We ran RPBE on a platinum adatom on copper (110) (remark: the same calculation in r2SCAN+rVV10 missed its lab check on metal adatoms) and found that its E_ads (vs. isolated atom, negative = bound) is -4.734 eV. We ran r2SCAN+rVV10 on a phosphorus adatom on hafnium (0001) (remark: not checked against measurements; the program warned about an electronic state; the slab's magnetism may be an artefact) and found that its E_ads (vs. isolated atom, negative = bound) is -5.724 eV. We ran r2SCAN+rVV10 on a lone Ni adatom on biaxially stretched single-layer WS2 (3% tensile strain) (remark: this method missed its lab check on metal adatoms) and found that its E_ads (vs. isolated atom, negative = bound) is -3.098 eV. We ran RPBE on a zirconium adatom on zinc (0001) (remark: the same calculation in r2SCAN+rVV10 missed its lab check on metal adatoms) and found that its E_ads (vs. isolated atom, negative = bound) is -3.633 eV. We ran RPBE on a bismuth adatom on rhenium (0001) (remark: the same calculation in r2SCAN+rVV10 missed its lab check on metal adatoms) and found that its E_ads (vs. isolated atom, negative = bound) is -3.189 eV. We ran HSE06+D3(BJ)//r2SCAN+rVV10 on a single Ge adatom on 4H-SiC(0001), with one H on each top Si atom (remark: not checked against measurements; the adatom is metastable, as it's lower once it enters or rearranges the surface; it has partly or wholly broken a bond of the surface) and found that its E_ads (vs. isolated atom, negative = bound) is -1.738 eV. When a single Ti atom adsorbed on clean InAs(110) is calculated with rev-vdW-DF2 (remark: the same calculation in r2SCAN+rVV10 missed its lab check on metal adatoms; the adatom is metastable, as it's lower once it enters or rearranges the surface; it lies within the top layers, so is no ordinary adatom; functionals disagree on its spin), the E_ads (vs. isolated atom, negative = bound) is -4.008 eV. When a zinc adatom on silver (111) is calculated with RPBE (remark: the same calculation in r2SCAN+rVV10 missed its lab check on metal adatoms), the E_ads (vs. isolated atom, negative = bound) is -0.347 eV. When a germanium adatom on tungsten (100) is calculated with RPBE (remark: not checked against measurements), the E_ads (vs. isolated atom, negative = bound) is -5.467 eV. We ran HSE06+D3(BJ)//r2SCAN+rVV10 on an isolated Na atom adsorbed on the basal plane of single-layer 1T-HfS2 (remark: the same calculation in r2SCAN+rVV10 missed its lab check on metal adatoms; the program warned about an electronic state; may depend on the cell and k-mesh) and found that its E_ads (vs. isolated atom, negative = bound) is -2.374 eV. We ran rev-vdW-DF2 on an isolated Ge atom adsorbed on the basal plane of single-layer 1T-PtSe2 (remark: not checked against measurements) and found that its E_ads (vs. isolated atom, negative = bound) is -2.417 eV. We ran RPBE on a single Os adatom on Mo(110) (remark: the same calculation in r2SCAN+rVV10 missed its lab check on metal adatoms) and found that its E_ads (vs. isolated atom, negative = bound) is -6.781 eV. We ran RPBE on a single Mn adatom on Ni(111) under 1.5% of biaxial compression (remark: the same calculation in r2SCAN+rVV10 missed its lab check on metal adatoms) and found that its E_ads (vs. isolated atom, negative = bound) is -2.912 eV. When a single W adatom on the Al_0.75Ru_0.25 top layer of Al(111) is calculated with r2SCAN+rVV10 (remark: this method missed its lab check on metal adatoms; the adatom is metastable, as it's lower once it enters or rearranges the surface; the adatom is partly embedded, or the surface buckles under it; functionals disagree on its spin; the added element's arrangement is assumed), the E_ads (vs. isolated atom, negative = bound) is -5.406 eV. We ran rev-vdW-DF2 on a single Zn adatom on bare Ge(100), with buckled dimers (p(2×2)) (remark: the same calculation in r2SCAN+rVV10 missed its lab check on metal adatoms) and found that its E_ads (vs. isolated atom, negative = bound) is -0.857 eV. We ran r2SCAN+rVV10 on a single Zr adatom on the uncovered wurtzite ZnO(10-10) surface (remark: this method missed its lab check on metal adatoms; a lower site may have been missed; the adatom is metastable, as it's lower once it enters or rearranges the surface; may depend on the cell and k-mesh) and found that its E_ads (vs. isolated atom, negative = bound) is -5.068 eV.